{"formula": "K2CoBr4", "sg": "P2_1/m", "xc": "r²SCAN", "total magnetic moment per atom [μ_B/atom]": 0.00}